First-principles data

DFT-HSE06 predicts that defect complex of an oxygen vacancy and an added sulfur atom near the a-SiO₂/a-InGaZnO₄ heterointerface (model 2) (at a depth of 0.5 Å in amorphous InGaZnO₄ from interface 1) (remark: one site in one model; a metastable level; the glass itself may hold the carrier; includes a wider rearrangement of the stack; this method missed its lab check) has an E_t − E_v (+2/+1), a-InGaZnO₄ of 2.00 eV and an E_t − E_v (+1/0), a-InGaZnO₄ of 0.73 eV.
TASK predicts that an O vacancy with added S near the interface of amorphous Al2O3 on amorphous InGaZnO4 (2.4 Å into the amorphous InGaZnO4 from interface 1) (remark: one site in one model; one charge is only metastable; the glass itself may hold the carrier; includes a wider rearrangement of the stack; the same calculation in HSE06 missed its lab check) has an E_t − E_v (+3/+2), a-InGaZnO₄ of -0.20 eV.